First-principles data

compound; space group; experiment; functional; calculated E_g [eV]
BeAl2TiO6; P-1; -; HSE06; 4.77
Mn2Ni2Pt3Au; Pmmm; -; PBE; 0.00
Sr2NH; R-3m; -; HSE06; 2.72
Li5SiP3; Imm2; -; LAK; 0.89
Ag2BaGeS4; I-42m; band gap 2.02 eV (tetragonal); HSE06; 1.66
LiIrNbO6; P42nm; -; r2SCAN; 0.62
BaMnBeAs2; P4/nmm; -; HSE06; 0.86
ZrS3; P21/m; optical gap 2.17 eV (monoclinic, single crystal, optical transmission); HSEsol; 1.85